beta-Si3N4, Ge-C pair (Ge(Si)–C(Si)), charge +1, spin 1/2, about C1 symmetry, nucleus: Si with 4 N at 1.72 to 1.73 Å, 1.72 Å from the atom with the most spin by DD-PBE0 on HSE06 geometries → net spin on the atom (in its Voronoi cell) 0.011 electrons
CoH(PF3)4(ad) → Co(PF3)4(ad) + H(ad) on Co/Si-terminated CoSi(100) precovered with PF3 at 2.6 × 10¹⁴ cm⁻², simulation cell of 1.56 nm² in the surface plane by harmonic transition-state theory on RPBE//rev-vdW-DF2 (remark: may be too fast, as any rise to the separated fragments isn't counted; the reactant is unbound in this method, so this means little) → log10 of the forward rate constant in s⁻¹ (200 °C) 2.0, log10 of the forward rate constant in s⁻¹ (300 °C) 4.0, log10 of the forward rate constant in s⁻¹ (400 °C) 5.3
Cr-doped layered hexagonal GaN (8.33% of cation sites, layers held flat), fully relaxed, single Ga44Cr4N48 SQS by r²SCAN (remark: not checked against measurements) → energy relative to the wurtzite phase 411.8 meV per formula unit
GaAs (space group F-43m), ordered Sc-for-Ga substitution (1 per 8 Ga sites), modeled as electrically neutral Ga7ScAs8 in a F-43m cell by r²SCAN (remark: good to about 1 Å³) → volume change per Sc atom (from the pure host) 12.7 Å³